Simulation summary

crystal, space group, method, net transport spin polarization along the majority-spin direction [%], lowest plasma frequency ωp along any direction [eV], largest principal plasma frequency [eV], ρ0λ [10⁻¹⁶ Ω m²], ρ × λ (best axis) [10⁻¹⁶ Ω m²], ρλ along the worst axis [10⁻¹⁶ Ω m²]
ScSi, Pnma, r²SCAN, 0.00, 2.31, 5.33, 16.8, 8.3, 40.2